Computed values

thortveitite-type yttrium disilicate, Cd on the Si site (Cd_Si), 1 in 6; DD-r2SCANH; computed HOMO-LUMO gap: 4.477 eV; total spin magnetic moment of the cell: 2 Bohr magnetons; max. atomic spin moment m_s: 0.877 Bohr magnetons
Cs4RhO4 in C2/m, P substituting for O, 1 in 16; DFT-r2SCAN; computed HOMO-LUMO gap: 0.199 eV
Mg₃GaAlN₄ in Cc, #9, neutral Mg vacancy (V_Mg) (site 3 of 3), 36-atom cell; r2SCAN0; computed HOMO-LUMO gap: 0.000 eV; max. atomic spin moment m_s: 0.533 Bohr magnetons
ordered MoS₀.₂₅Te₁.₇₅ in P1, #1, neutral Te vacancy (V_Te) (site 7 of 7), 24-atom cell; N12; computed HOMO-LUMO gap: 0.182 eV
rocksaline MgMoN₂, Y on the Mg site (Y_Mg), 1 in 8; CAM-B3LYP; computed HOMO-LUMO gap: 0.000 eV
zinc-blende indium arsenide in F-43m, #216, Ru on the In site (Ru_In), 1 in 16; BLYP; computed HOMO-LUMO gap: 0.000 eV
GeSi₆ in R-3m, #166, neutral Cu in an interstitial position (Cuᵢ), 42-atom cell; GFN1-xTB (tight binding); computed HOMO-LUMO gap: 0.000 eV
Bi₄V₂O₁₁ in P-1, #2, Mo on the vanadium site (Mo_V), 1 in 4; HISS; computed HOMO-LUMO gap: 2.109 eV; total spin magnetic moment of the cell: 1 Bohr magnetons